DFT results

4H-silver (space group P6_3/mmc, #194), substitutional Sb atom (site 1 of 2), 1 in 36 / HSE / density of states within about 0.4 eV of the Fermi energy 0.250 states/eV per atom